Formula; Space group; Method; Remark; Energy of formation [eV/atom]
LuAu2GaS4; I-4; r2SCAN; -; -0.82
SrAgSn; Imm2; OFR2; doubtful: it includes the strain energy of another functional's geometry; -0.56
OsSi4P4; P1; vdW-DF2; -; -0.24
In3GaSe3S; Cm, No. 8; PBEsol+D3(BJ); doubtful: it includes the strain energy of another functional's geometry; -0.48
TiNb3Al4; Pm, No. 6; PBEsol; -; -0.29
RbLaSTe; R3m; PBEsol; -; -1.66
Pt2Cu3; R-3m, No. 166; HSE06; -; -0.20
InGaAl2P4; P-4m2, No. 115; vdW-DF3-opt2; -; -0.46
SiGeSb; P-3m1, No. 164; r2SCAN+SOC; -; 0.26
NaGaGeS4; I-4, No. 82; PET-OMAD-S (machine-learned potential); -; -0.70
In3GaAl2As6; P-4m2, No. 115; r2SCAN; -; -0.47
Zr2SnSSe5; P3m1; GAM; doubtful: it includes the strain energy of another functional's geometry; -0.67
Hf3Ni2Ga; P4/mmm, No. 123; BEEF-vdW; -; -0.40
BaPdSiGe2; I4mm, No. 107; HSE06; doubtful: it includes the strain energy of another functional's geometry; -0.58
SrLaAu2P2; P-3m1; PET-OMAD-S (machine-learned potential); -; -1.01
ZrTaC; P2_1/m, No. 11; SevenNet-0 (machine-learned potential); -; -0.66